DFT results

crystal & symmetry & case & method & remark & result \\
\hline
Fe$_{5}$Sb$_{2}$As$_{2}$ & Imm2, No. 44 & - & HSE06 & doubtful: it includes the strain energy of another functional's geometry & energy of formation 0.04 eV/atom \\
Ag$_{3}$Pt & Pm$\bar{3}$m, No. 221 & Sb on the Ag site (SbAg), 1 in 24 & PBEsol & - & density of states within about 0.4 eV of the Fermi level 0.277 states/eV per atom \\
(110) ordered Mg$_{2.5}$Zn$_{0.5}$Ga$_{2}$ surface & P4/mmm, No. 123 & 9.3 Å film & PBEsol & doubtful: the cells may differ in a second way, such as a distortion that only some of them made, so their differences needn't come from the stated change & surface energy 0.71 J/m2 \\
(001) TiWO$_{4}$ surface & P2$_{1}$, No. 4 & 15.2 Å film & HSE06 & - & theoretical smallest direct gap 0.724 eV \\